DFT results

Calculations on Be on Ga's site next to Zn on Ga's site in wurtzite GaN in P63mc (charge -1, spin 1/2, about C1 symmetry, nucleus: Ga with 4 N at 1.94 to 1.95 Å, 1.95 Å from the atom with the most spin) with r²SCAN on HSE06 geometries (remark: the isotropic part lacks core polarization; in a test radical the isotropic part was over 25% off the all-electron value) yield an A_iso(⁶⁹Ga) of -97.8 MHz and an anisotropic part (A∥ − a_iso)/2 of the ⁶⁹Ga hyperfine interaction of -1.17 MHz.

Calculations on Hf on Ga's site next to Zn on Ga's site in β-Ga2O3 in C2/m (charge +1, spin 1/2, on the Ga site with 4 O at a mean 1.84 Å and the Ga site with 6 O at a mean 2.00 Å, about C1 symmetry, nucleus: Ga with 4 O at 1.83 to 1.88 Å, 3.26 Å from the atom with the most spin) with PBEsol on HSE06 geometries (remark: the isotropic part lacks core polarization) yield an A_iso(⁶⁹Ga) of -30.2 MHz and an anisotropic part (A∥ − a_iso)/2 of the ⁶⁹Ga hyperfine interaction of 0.80 MHz.